Computed values

Formula	Symmetry	Functional	Remark	Formation energy [eV per atom]
Ti6GaSi	P-6m2	TM	-	-0.46
trigonal Li₂ThAs₂	P3̄m1	HSE	-	-1.19
cubic PtTi	P2₁3	RPA@r²SCAN	doubtful: it includes the strain energy of another functional's geometry	-0.81
orthorhombic TiCrSb	Pnma	PET-OMat-S (machine-learned potential)	-	-0.11
tetragonal Ca₂SnO₄	I4/mmm	RPA@r²SCAN	-	-2.62
monoclinic Sn₃Se₄	P2₁/c	r²SCAN+rVV10	-	-0.35
tetragonal Zr₃SiO₈	I4̄2m	HSE	-	-3.39
rhombohedral KHCl₂	R3̄m	BEEF-vdW	-	-1.31
monoclinic LaRuSnSi	P2₁/m	MACE-MPA-0 (machine-learned potential)	-	-0.76
ScSiTe3	P-31m	r²SCAN+D3(BJ)	-	-0.81
monoclinic TeAsI	C2	MACE-MPA-0+D3(BJ) (machine-learned potential)	-	-0.24
VMo2	I4/mmm	SCAN	-	-0.13